Calculated properties

Q: What does r2SCAN+rVV10 give for monoclinic Ge4 O1 S7 (space group #8) (remark: doubtful: the cell and its end members may not have kept one structure)?
A: The ΔE_mix vs. P63mc GeS₂ and P63mc GeO₂ is 79.82 meV atom⁻¹.